Simulation summary

When Ca3Au [Pnma] (DFT-r2SCAN optimised structure, c_0 < a_0 < b_0) is calculated with HSE06 + Boltzmann transport with a constant mean free path (remark: the same calculation in r2SCAN missed its lab check; a component's sign depends on the scattering that is assumed), the ordinary weak-field Hall coefficient at 295 K (negative if electron-like) (field along a) is 1.14 ×10⁻¹⁰ m³/C, the ordinary weak-field Hall coefficient at 295 K (negative if electron-like) (field along b) is 1.71 ×10⁻¹⁰ m³/C, the ordinary weak-field Hall coefficient at 295 K (negative if electron-like) (field along c) is -0.329 ×10⁻¹⁰ m³/C and the ordinary weak-field Hall coefficient at 295 K (negative if electron-like) (averaged over directions) is 0.837 ×10⁻¹⁰ m³/C.
When YAg [Pm-3m] is calculated with RPBE + Boltzmann transport with electron-phonon scattering (remark: the same calculation in r2SCAN missed its lab check on Hall coefficients for a constant mean free path), the ordinary weak-field Hall coefficient at 295 K (negative if electron-like) is 1.83 ×10⁻¹⁰ m³/C and the phonon-limited Hall mobility at 295 K is 11 cm²/(V s).